When trigonal UBi2O6 in P-3m1 (+3% biaxial strain in the (0001) plane, other dimensions held) is calculated with DFT-HSE06, the effective mass of electrons is 3.63 m0. When Ga2STe2 in C2/m (+1.2% shear strain between [001] and [010]) is calculated with rev-vdW-DF2, the effective mass of electrons is 0.28 m0. When PbSnO3 in P4mm is calculated with DFT-PBEsol, the effective mass of electrons is 0.26 m0. We ran DFT-r2SCAN on tetragonal Cs2AgBr7 in I4/mmm and found that its effective mass of electrons is 0.25 m0. When tetragonal CuCd2AlTe4 in I-42m is calculated with DFT-r2SCAN, the effective mass of electrons is 0.11 m0. When orthorhombic GaNbF8 in Cmmm is calculated with rev-vdW-DF2 (remark: doubtful), the effective mass of electrons is 6.46 m0. We ran DFT-r2SCAN on orthorhombic AgHg2InS4 in Pmn21 and found that its effective mass of electrons is 0.06 m0. We ran DFT-r2SCAN on SrCaFeH6 in F-43m and found that its effective mass of electrons is 1.13 m0.